[r2SCAN on r2SCAN+rVV10 geometries] α-cristobalite SiO₂(101) surface with 4.9 single silanol groups per nm², surface O atom (bonded to Si, and to Si of the adsorbate; level with the adsorbate-free surface's top heavy atom) beside the adsorbed product of the step O-SiH(NMe2)2* + H → O-SiH(NMe2)(NMeCH2)* + H2 (earlier: SiH(NMe2)3 binds at O-H and loses NMe2 as HNMe2), adsorbed at an areal density of 0.61/nm² (remark: the product may have lower forms): ground-state q_Bader(O) = -1.63 e, Bader charge on O in the core-hole state, including the charge of the hole = -0.92 e